V7Ru5 (space group Cmmm), (010) surface, 12.6 Å film by HISS → work function 4.9 eV
Ti2GaC MAX phase, substitutional silver on the titanium site, sublattice concentration 1/16 by HSEsol → density of states within about 0.4 eV of the Fermi level 0.361 states/eV per atom
rutile vanadium dioxide, substitutional iridium on the vanadium site, sublattice concentration 1/8 by HSE (remark: doubtful: the cell isn't fully relaxed) → density of states within about 0.4 eV of the Fermi level 0.018 states/eV per atom, net spin moment of the cell 6 μB, largest spin moment on one atom 1.218 μB
tetragonal Ca2RuNiGe2 (space group #115), substitutional iridium on the ruthenium site, sublattice concentration 1/4 by r²SCAN → lattice constant a 4.087 Å, lattice constant c 7.036 Å, mean distance from the doped site to its 4 nearest neighbours 2.488 Å, change in volume per atom 0.144 %
Au5Ag4Ge (space group P4/mmm), (101) surface, 5.7 Å film by HSE → calculated band gap 0.0 eV
monoclinic Ag2SiS3 (space group #14), substitutional platinum on the silver site (4-fold site), 6.25% Pt doping by HSE → lattice constant a 6.657 Å, lattice constant b 6.779 Å, lattice constant c 13.26 Å, mean distance from the doped site to its 4 nearest neighbours 2.491 Å, change in volume per atom -0.360 %
monoclinic CoSeBr (space group #12), 2D form, 3L by HSE → calculated band gap 2.0 eV
tetragonal CsAgCdTe2 (space group #119), substitutional bismuth on the tellurium site, 10% Bi doping by HSE → calculated widest gap near the Fermi level 0.830 eV, calculated gap between filled and empty levels 0.653 eV, net spin moment of the cell 1 μB, largest spin moment on one atom 0.285 μB
Pt3Ni (space group R-3m) by HSE03 → density of states within about 0.2 eV of the Fermi level 0.539 states/eV per atom, spin polarisation near the Fermi level 8.86 %, largest spin moment on one atom 1.333 μB
monoclinic In2Al5P2As5 (space group #8), neutral vacancy on the aluminum sublattice (site 1 of 5), supercell size: 42 atoms, reference: pure elements by GGA-PBEsol → formation energy 4.0 eV
Sc2Sb, (101) thin film, ~7 Å thick, outermost Sc replaced by Cu by HSE → calculated band gap 0.0 eV
tetragonal MgMnCr4Se8 (space group #119), substitutional cobalt on the chromium site, sublattice concentration 1/8 by LDA (remark: doubtful) → net spin moment of the cell 25 μB, largest spin moment on one atom 4.533 μB
monoclinic MnZnF4(010) slab (space group #14), 4.8-Å-thick slab by LDA+U (remark: not the ground state) → ionization potential 7.4 eV
hexagonal scandium monosulfide (space group #194) by HSE (remark: doubtful: it includes the strain energy of another functional's geometry) → formation energy -2.0 eV per atom [measured: ScS (NaCl type, Fm-3m): formation enthalpy -413 kJ/mol (298 K)]
monoclinic AgBi2O3F (space group #11) by HSE → calculated smallest direct gap 3.210 eV
tetragonal YbMnSb2 (space group #129), substitutional lead on the antimony site (8-fold site), sublattice concentration 1/16 by HSE (remark: 4f levels left out) → calculated gap between filled and empty levels 0.000 eV